Computed values

Task: estimate the r²SCAN+U+rVV10 result for ZrVO2Cl2 (Pmm2, no. 25).
Answer: atomic volume 18.2 Å^3/atom

Task: estimate the r²SCAN+U result for Sr2TiF7 (P21/c, no. 14).
Answer: atomic volume 13.4 Å^3/atom

Q: What does r²SCAN give for Hf2Ni3Sn2 (R3m, no. 160)?
A: The atomic volume is 16.7 Å^3/atom.

Task: estimate the r²SCAN result for Ca2ScNi9 (R-3m, no. 166).
Answer: atomic volume 13.7 Å^3/atom

Q: What does r²SCAN give for La3Ru3Al (Cmcm, no. 63)?
A: The atomic volume is 22.5 Å^3/atom.

Q: What does r²SCAN give for NiPt5Cu6 (Immm, no. 71)?
A: The atomic volume is 13.2 Å^3/atom.

Task: estimate the r²SCAN+rVV10 result for C7H8S (P21/c).
Answer: atomic volume 9.5 Å^3/atom

Q: What does r²SCAN+U give for Li2Cu2IrO6 (C2/m, no. 12)?
A: The atomic volume is 10.3 Å^3/atom.